Computed values

RPBE on r2SCAN geometries run on an extra Ta atom in amorphous W64B20N16, relaxed from the largest voids, mean over sites (remark: not checked against measurements; a learned potential made the glass) finished: solution energy (against bulk Ta) = 0.45 eV
PBEsol on rescaled r2SCAN geometries run on N2 Ta1 Ti1 (I4_1/amd, tetragonal), hydrogen trapped by the nitrogen vacancy, H at N vacancy, 3 Ti and 3 Ta neighbours, vacancy formation included, H2 gas and elemental N references (remark: not checked against measurements; the real crystal is probably full of vacancies, unlike this ideal one) finished: solution energy (without zero-point energy) = 2.17 eV, solution energy (with zero-point energy from r2SCAN) = 2.23 eV
r2SCAN meta-GGA run on NiAl (Pm-3m), Cr on Al's site (remark: not checked against measurements) finished: solution energy (against bulk Cr and bulk Al) = 1.61 eV
PBEsol on r2SCAN geometries run on Al1 Sc1 (Pm-3m, cubic), substitutional Ca on the Al site, element-rich limits at μ_i = μ_i(pure element) or where a vacancy formation energy reaches zero, other compounds neglected (remark: not checked against measurements) finished: solution energy (Sc-rich, Ca from bulk Ca) = 1.22 eV, solution energy (Al-rich, Ca from bulk Ca) = 2.15 eV
HSE06 on r2SCAN geometries run on extra Ta atom in amorphous fluorosilicate glass (SiOF) with 7% F, defect charge +3, E_F at mid-gap, mean over cells (lowest-energy site in each) (remark: not checked against measurements; the glass is a bond-switching model) finished: solution energy (against a free Ta atom) = -1.03 eV
RPBE on r2SCAN geometries run on RhAl (rhodium aluminide) (Pm-3m, cubic), substitutional Mg on the Rh site, element-rich limits at μ_i = μ_i(pure element) or where a vacancy formation energy reaches zero, other compounds neglected (remark: not checked against measurements) finished: solution energy (Rh-rich, Mg from bulk Mg) = 2.50 eV, solution energy (Al-rich, Mg from bulk Mg) = 0.91 eV
r2SCAN meta-GGA run on Zn atom inserted into amorphous Na2Si2O5, defect charge +1, E_F at mid-gap, mean over cells (lowest-energy site in each) (remark: not checked against measurements; a learned potential made the glass) finished: solution energy (against bulk Zn) = 0.90 eV, solution energy (against a free Zn atom) = -0.58 eV
PBEsol on r2SCAN geometries run on Nb2N (P-31m), Na on Nb's site (remark: not checked against measurements) finished: solution energy (against bulk Na and bulk Nb) = 2.80 eV
RPBE on r2SCAN geometries run on Ti3SiC2 (P63/mmc), interstitial Re (remark: not checked against measurements) finished: solution energy (against bulk Re) = 1.72 eV
HSE06 on r2SCAN geometries run on Ti atom inserted into amorphous HfO2, charge state 0, ground-state site in each structural model, averaged over models (remark: not checked against measurements; a learned potential made the glass; an electronic state is unsure; the glass settled further in some cells; this method may prefer other sites) finished: solution energy (against a free Ti atom) = -3.52 eV
RPBE on rescaled r2SCAN geometries run on TiSi2 (Cmcm), Br trapped at a vacancy of Si, the lowest of the inequivalent Si sites, Br next to 4 Ti and 8 Si, including the vacancy's formation, Br taken from Br2 gas, removed Si referred to the pure element (remark: not checked against measurements) finished: solution energy (without zero-point energy) = 3.24 eV, solution energy (with zero-point energy from r2SCAN) = 3.26 eV
r2SCAN+rVV10 on r2SCAN geometries run on Mo atom inserted into amorphous GeO2, charge state 0, ground-state site in each structural model, averaged over models (remark: not checked against measurements; a learned potential made the glass) finished: solution energy (against bulk Mo) = 0.18 eV